Simulation summary

NiAu₄Li (P4/mmm); r2SCAN meta-GGA; DOS within ~0.2 eV of EF 0.495 states/eV per atom
LaZnAl (C2/m), on the lattice of LaNiAl; LAK (remark: doubtful: a control may not isolate what it is meant to, or may not be quite as described); DOS within ~0.2 eV of EF 0.355 states/eV per atom
L12 TiCo3 (Pm-3m), -0.75% biaxial strain in the (001) plane; r2SCAN meta-GGA (remark: doubtful); DOS within ~0.2 eV of EF 0.808 states/eV per atom; ⟨vF⟩ 2.844 10⁵ m/s; spin polarization P close to the Fermi level -92.33 %; largest on-site spin moment 1.327 Bohr magnetons; total energy per atom referenced to zero strain 0.503 meV/atom; mean in-plane stress σ∥ (positive = tensile) -0.974 GPa
PtCoO2 (R-3m); DFT (PBEsol) (remark: doubtful: the average over energy may be far from the value at the Fermi level itself, and can even change the other way); DOS within ~0.2 eV of EF 0.170 states/eV per atom